First-principles data

compound	system	method	effective coordination number (ECN) of Ta	average bond length of Ta [Å]	effective coordination number (ECN) of O	average bond length of O [Å]
Y- and Ta-codoped o-Hf0.5Zr0.5O2 (Pca2₁), Y at 3.12% and Ta at 3.12% of the cation sublattice	stress-free, one quasi-random Hf15Zr15YTaO64 cell	r²SCAN+rVV10	6.6	2.046	3.4	2.136